Calculated properties

* Ca2Cu2Ga (100) in C2/c, film thickness 13.7 Å: DFT-HSE06 computed VBM–CBM gap 0.0 eV
* ZnSnPSb in I212121, O substituting for P, 1 in 8: optPBE-vdW energy of substitution -1.0 eV
* IrCoCuAl (110) in F-43m, film thickness 8.2 Å: HSE03 DOS within ~0.2 eV of EF 0.367 states/eV per atom, DOS spin polarization near EF -2.79 %, maximum local spin moment 2.090 μB
* D022 VAl3 (100), film thickness 5.6 Å: DFT-PBEsol specific surface energy 2.1 J/m²
* Co2AgAl2 in R3m, neutral Co vacancy (next to 6 Al and 6 Co), 35-atom cell, from the pure elements: DFT-PBEsol E_f 1.2 eV
* InGa4NAs4 (11-20) in R3m, film thickness 7.8 Å: DFT-HSE06 (remark: doubtful: it includes the strain energy of another functional's geometry) specific surface energy 0.6 J/m²
* ZrCu7Al5 in Cm, neutral vacant copper site (site 2 of 3), periodic cell with 26 atoms: HSE03 DOS within ~0.4 eV of EF 0.282 states/eV per atom
* BaPdRhGe2 in I-4m2, neutral vacant rhodium site, 25-atom cell, chemical potentials of the pure elements: DFT-r2SCAN E_f 1.7 eV
* In2V2O7 in C2/m: DFT-PBEsol (remark: without LO-TO splitting) highest Γ-point phonon frequency 760 1/cm
* CaYRh2 in P4/mmm: r²SCAN+D3(BJ)-ATM DOS within ~0.2 eV of EF 0.351 states/eV per atom, mean Fermi speed 8.119 10⁵ m/s
* Ta3W4Mo in R3, neutral W-on-Ta antisite, 32-atom cell: DFT-HSE06 DOS within ~0.4 eV of EF 0.593 states/eV per atom
* Rb2Pd3S4 in Fddd, (010) surface, 10.7 Å film: WC (remark: doubtful: it includes the strain energy of another functional's geometry) specific surface energy 0.8 J/m²
* CaPdSn in P31m: r²SCAN+rVV10 DOS within ~0.4 eV of EF 0.438 states/eV per atom
* RhSbS in P2_13: DFT-HSE06 computed VBM–CBM gap 1.5 eV
* HgSn3SbAs in P2_1/m: PBEsol+D3(BJ) DOS within ~0.4 eV of EF 0.473 states/eV per atom
* TiIrCuAl in F-43m, neutral vacant copper site, 32-atom cell, chemical potentials of the pure elements: DFT-PBEsol E_f 0.5 eV
* Cu6NbWTe8 in P-4m2, neutral copper-on-tellurium antisite (next to 3 Cu and 1 W), periodic cell with 32 atoms: DFT-PBEsol DOS within ~0.4 eV of EF 0.275 states/eV per atom
* Ba2NbSnO6 in Fm-3m: AM05 DOS within ~0.4 eV of EF 0.189 states/eV per atom
* Cu8As in I4/mmm: MACE-MPA-0 (machine-learned potential) VRH shear modulus G 36.56 GPa, E_VRH 99.85 GPa, second-order elastic constant C11 185.1 GPa, second-order elastic constant C12 70.93 GPa, second-order elastic constant C13 113.5 GPa, second-order elastic constant C33 148.4 GPa
* Sc4FeAl3 (110) in P4/mmm, film thickness 9.1 Å: DFT-PBEsol specific surface energy 1.7 J/m²
* Li2MgZrSe2S2 in P2/m: DD-r²SCANH computed VBM–CBM gap 1.5 eV
* In2SnS in I-42d: DFT-PBEsol minimum optical phonon frequency ω_min at the Γ point (imaginary modes negative) 36.73 1/cm
* WTiC2 in P31m, niobium substitutional on titanium (3-fold site), substitution level 1/9: DFT-r2SCAN DOS within ~0.4 eV of EF 0.417 states/eV per atom
* HgZn3STe3 in P3m1: DFT-PBEsol minimum optical phonon frequency ω_min at the Γ point (imaginary modes negative) 21.61 1/cm
* MnNi5 (010) in Cmmm, film thickness 5.2 Å: DFT (LDA) work function φ 4.8 eV
* Ga5Al3N8 in R3m: HSEsol computed max. energy gap near EF 3.409 eV, computed highest occupied to lowest unoccupied eigenvalue gap 3.409 eV
* SrAu2In in R-3m, zinc substitutional on indium, substitution level 1/8: HSEsol DOS within ~0.4 eV of EF 0.378 states/eV per atom
* Sr2AgPdNi8 in P-6m2: DFT-r2SCAN crystal density 7.701 g cm⁻³, ⟨dNN⟩ 2.545 angstrom, lattice constant a 5.163 angstrom, c 8.023 angstrom, avg. distance from Ni to its 6 NNs 2.472 angstrom
* FeWO4Cl in P4/nmm, neutral chlorine self-interstitial, periodic cell with 28 atoms: r²SCAN+rVV10 (remark: not the ground state) largest displacement magnitude among host-lattice atoms 0.815 angstrom
* stannite Cu2CdSnS4, bismuth substitutional on cadmium, substitution level 1/4: DFT-PBEsol energy of substitution 1.9 eV
* InBiO4 in Cmmm, (010) surface, 10.6 Å film: HISS computed VBM–CBM gap 1.9 eV
* HfAgZn, thin film exposing the (100) face, ~8 Å thick, indexed on the ordered crystal's axes, outermost Ag replaced by Pd: DFT-PBEsol ⟨dNN⟩ 2.640 angstrom, out-of-plane distance between the outermost atoms 6.576 angstrom, distance from a substituent to the closest unsubstituted atom of the slab 2.504 angstrom